Computed values

r2SCAN+rVV10 run on β-Si₃N₄(0001) surface terminated with 6.0 NH₂ and 6.0 NH per nm², band of the wag of NH2 bonded to Hf and Si (mixed with the twist of NH2 bonded to Hf and Si; the highest in wavenumber of 3 such; one mode per cell) at the reacting site before the step N-HfCl3* + N2H4 → N-HfCl2(NHNH2)* + HCl (earlier: HfCl4 binds at N-H and loses Cl as HCl), in-plane cell area of 1.5 nm² (remark: not checked against measurements) finished: absolute IR intensity A per cell (E-field perpendicular to the surface) = 34 km/mol
LAK on r2SCAN geometries run on amorphous indium gallium zinc oxide with an atomic ratio of In:Ga:Zn = 1:1:2, O atom (bonded to 1 In, 1 Ga and 1 Zn; 2.91 Å from the defect) at interstitial H (charge -1; as H on metal; nearest metals Zn at 1.7 Å, In at 2.0 Å, In at 2.8 Å, Zn at 3.1 Å and Ga at 3.4 Å) (remark: such values missed their lab check; a learned potential made the glass; usually not the lowest form at this charge) finished: NQCC C_Q for ¹⁷O = 4.15 MHz
RPBE//rev-vdW-DF2 run on splitting of surface-bound NbF₅ into adsorbed NbF₄ and one fluorine adatom on the silicon-terminated (101̄2) face of NbSi₂ precovered with 9.8 hydrogen atoms per square nanometer, in-plane cell area 1.53 nm² (remark: the layer rearranges into a higher form than its reference, and a lower one may exist; it binds differently on the clean surface) finished: change in transition-state energy from the clean surface, with both energies relative to the gas = 0.53 eV
ωB97X-D3(BJ) run on the transition state of the gas-phase ligand exchange MoO(CH3)3Cl + Al(CH3)3 → MoO(CH3)4 + Al(CH3)2Cl, singlet path finished: length of the forming Al–Cl bond = 2.43 angstrom, Al–Cl Mayer bond order (forming bond) = 0.36
ωB97M-V/C-PCM//B3LYP-D4 run on aqueous cleavage of the Si-O bond of Si(OSiH3)2(CH3)-OSiH3 (a cluster model of a low-k organosilicate) by water (helped by acetic acid), extra explicit waters: 3, etchant: 1 M, mechanism: associative (remark: this method missed its lab check; the change with temperature is unreliable) finished: log10 k (Eyring, per bond, k in s⁻¹, 80 °C, 1 M etchant) = -3.3
ωB97X-D3(BJ) run on gaseous ZrCl3(hmds)⁻, doublet, anion of: (bis(trimethylsilyl)amido)trichlorozirconium finished: Hirshfeld charge of the zirconium atom = 0.42 e, partial charge per Cl atom (Hirshfeld) = -0.33 e, Hirshfeld charge on the bis(trimethylsilyl)amido ligand = -0.46 e, Hirshfeld spin on Zr = 0.79, Hirshfeld spin population per Cl atom = 0.03, Hirshfeld spin population on the bis(trimethylsilyl)amido ligand = 0.10
r2SCAN on PBEsol geometries run on Ta (Im3̄m, #229), Zn substituting for Ta at a ⟨100⟩ edge dislocation, b = ⟨100⟩, line direction ⟨011⟩, slip plane (011), defect spacing of 9.3 Å along the line (remark: this method missed its lab check) finished: dislocation binding energy E_b (E_b > 0 means attraction) = 1.49 eV
optB86b-vdW on r2SCAN geometries run on TiSi₂ (Fddd, #70), Bi diffusion by exchange with a vacancy, substitutional on the Si site, paired with V_Si, lattice parameters a < b < c (remark: not checked against measurements; activation energies built on it missed their lab check) finished: barrier to migration parallel to the (001) plane = 1.16 eV, upper-bound activation energy for migration in three dimensions = 1.17 eV, highest saddle-point energy for solute jumps, relative to the most stable solute–vacancy pair = 0.75 eV
r2SCAN on HSE06 geometries run on corundum (Al₂O₃), Cl–C defect pair (Cl_{O}–C_{Al}), charge +1, spin 1/2, about C1 symmetry, nucleus: Al with 6 O at 1.83 to 1.97 Å, 2.71 Å from the atom with the most spin (remark: the isotropic part lacks core polarization) finished: ²⁷Al isotropic hyperfine coupling constant = 39.4 MHz, axial part b of the aluminum-27 hyperfine interaction (A∥ = A_iso + 2b) = 2.46 MHz
harmonic transition-state theory on rev-vdW-DF2 run on reaction N2H4* → 2 NH2* on Ru(10-15) precovered with 1.2 chd per nm², 1.69 nm² cell, chd: 1,3-cyclohexadiene (remark: this method missed its lab check on clean surfaces' barriers) finished: log10 k_f(200 °C) in s⁻¹ = 11.7, log10 k_f(300 °C) in s⁻¹ = 11.9, log10 k_f(400 °C) in s⁻¹ = 12.2, log10 of the reverse rate coefficient in s⁻¹ per surface site at 300 °C, for unit coverages of the reacting species = -10.7
r2SCAN+rVV10 on rev-vdW-DF2 geometries run on clean NiAl(110), ordered monolayer of the sulfonic acid C4H10O3S (R-SO3H → RSO3* + ½ H2, R = butyl), Γ = 4.33 molecules nm⁻², 1/cell (remark: not checked against measurements) finished: per-molecule reaction energy ΔE_r (from the uncoated surface and gaseous reactant, ΔE_r < 0 favorable) = -2.10 eV, WF of the uncoated surface = 4.90 eV
GGA-PBEsol run on isolated Cu adatom on Al(111) with 25% Ta in the top layer (remark: the same calculation in r2SCAN+rVV10 missed its lab check on metal adatoms; the adatom is metastable, as it's lower once it enters or rearranges the surface; the added element's arrangement is assumed) finished: adsorption energy relative to the free atom (negative = bound) = -3.171 eV